We ran r²SCAN+rVV10//rev-vdW-DF2 on HfCpNCl2 adsorbed on Hf/N-terminated HfN(100) (remark: the same calculation in rev-vdW-DF2 missed its lab check; the program warned about an electronic state) and found that its formation energy with Hf(s), CH₄(g), HCl(g), NH₃(g) and H₂(g) as reference species is -1.40 eV.